Calculated properties

Compound & Symmetry & Functional & Width of the transparency window above the lowest plasmon [eV] & Photon-energy span of the hyperbolic band [eV] & C* & L* colour parameter & a* value & b* component in CIE L*a*b* color space \\
\hline
SnBa$_{2}$SbO$_{6}$ & Fm-3m, No. 225 & r²SCAN & 2.94 & 0.00 & 31 & 18 & 29 & -11 \\
Nb$_{3}$TiAg$_{8}$Sr$_{3}$O$_{13}$ & P4/nmm, No. 129 & r2SCAN+rVV10 & 1.06 & 0.87 & 63 & 63 & 14 & 61 \\